{"compound": "breakdown of Al(CH3)2 already adsorbed on molybdenum (111) into Al(CH3)* and CH3*", "method": "harmonic transition-state theory on r²SCAN+rVV10//rev-vdW-DF2", "remark": "the same calculation in rev-vdW-DF2 missed its lab check on barriers", "log10(kf/s⁻¹) at 200 °C": 8.8, "log10(kf/s⁻¹) at 300 °C": 9.4, "log10(kf/s⁻¹) at 400 °C": 9.9, "log₁₀(k_−1/s⁻¹), reverse step, per site with θ = 1 for each reacting adsorbate, T = 300 °C": 8.3}
{"compound": "SiH2I2 adsorbed on RhSi(011) (MnP type, b < a < c setting) with Si termination", "method": "detailed balance with unit sticking on rev-vdW-DF2", "remark": "this method missed its lab check on binding energies; some starts fell apart, so it may be short-lived", "log₁₀ of the desorption rate coefficient in s⁻¹ at 200 °C": 9.0, "log₁₀ of the desorption rate coefficient in s⁻¹ at 300 °C": 10.3, "log₁₀ of the desorption rate coefficient in s⁻¹ at 400 °C": 11.2}
{"compound": "ruthenium metal", "space_group": "P6_3/mmc, #194", "system": "Ni solute–vacancy exchange jump into a neighboring Ru site, 2.7 Å jump with fractional vector 1, 1, 0", "method": "LAK + a wind-force scattering model", "remark": "the same calculation in r2SCAN missed its lab check; its sign is often wrong in transition metals", "K (= Z*w·ρ, j ∥ jump direction, negative along the electron flow) [μΩ-cm]": -24}
{"compound": "gaseous SiCl2(OMe)", "system": "name: dichloro(methoxo)silicon", "method": "binary-encounter-Bethe (BEB) theory on Hartree-Fock orbitals with an ωB97M-V threshold", "remark": "not checked against measurements", "peak total electron-impact ionisation cross-section [Å²]": 12.7, "E(σ_max) for electron-impact ionization [eV]": 75}
{"compound": "Al (single atom) / free-standing pristine 1L 1H-TaS2", "system": "where it lands", "method": "rev-vdW-DF2", "remark": "the same calculation in r2SCAN+rVV10 missed its lab check", "distance from the sheet's mid-plane [Å]": 2.94}
{"compound": "gaseous RhCp(CO)", "method": "ωB97M-V//ωB97X-D3(BJ)", "S–T gap (E_triplet − E_singlet) [kJ mol⁻¹]": 2.1}
{"compound": "CH2C(CH2)NC(CH3)NCCH2 adsorbed at the Ni-terminated (100) face of δ-Ni2Si, with axes b < a < c", "method": "optB88-vdW//rev-vdW-DF2", "remark": "the same calculation in rev-vdW-DF2 missed its lab check", "formation energy relative to CH4(g), NH3(g) and H2(g) [eV]": 7.43}
{"compound": "amorphous In-Ga-Zn-O (In:Ga:Zn = 2:1:3)", "system": "O atom (bonded to 1 In, 1 Ga and 1 Zn; 3.20 Å from the defect) at interstitial H (charge +1; as a hydroxyl; nearest metals Zn at 2.3 Å, Zn at 2.4 Å, Ga at 2.5 Å, In at 2.9 Å and In at 2.9 Å)", "method": "r²SCAN", "remark": "not checked against measurements; a learned potential made the glass; without the cell's charged background, about 0.2 eV higher per unit of positive charge; with the core hole its sign may differ", "initial-state oxygen 1s core-electron binding energy minus its mean value in the film without defects [eV]": -0.55, "defect-induced initial-state shift in the O 1s binding energy of the same atom [eV]": 0.13}
{"compound": "oxygen interstitial defect in a-Ga-Zn-O, Ga/Zn = 1/1", "system": "at a site where it rests at charge 0 as a peroxide ion, with O bonded to Ga at 1.98 Å, Zn at 2.15 Å, and O bonded to Ga at 1.92 Å, Zn at 1.98 Å, Zn at 2.15 Å, Fermi level at the conduction band minimum, against ½O2", "method": "HISS", "remark": "a learned potential made the glass; not checked against measurements, and a related check on crystals missed; one site in one model", "formation energy in charge state 0 [eV]": 1.08, "formation energy in charge state -2 [eV]": -2.40}
{"compound": "e + CHClBrI → I + CHClBr+ + 2e (dissociative ionization, gas phase)", "method": "CCSD(T)//ωB97X-D3(BJ)", "thermochemical threshold Eth(0 K) [eV]": 10.05}
{"compound": "amorphous In-Ga-Zn-O (In:Ga:Zn = 1:1:4)", "system": "O atom (bonded to 2 Ga and 1 Zn; 3.23 Å from the defect) at an O vacancy (charge +2; the missing O was bonded to 1 Ga and 3 Zn; nearest metals Zn at 2.2 Å, Zn at 2.4 Å, Ga at 2.4 Å, Zn at 2.6 Å and Ga at 3.1 Å)", "method": "LAK on r²SCAN geometries", "remark": "such values missed their lab check; a learned potential made the glass", "¹⁷O quadrupolar coupling constant C_Q [MHz]": 3.78}
{"compound": "silicon", "system": "complex of a substitutional As atom and C in an interstitial position, charge -1, Cs symmetry", "method": "RPBE at r²SCAN's lattice", "C–Si separation averaged over 2 neighbours of the defect's carbon atom (64-site supercell, single-k-point sampling) [Å]": 1.816}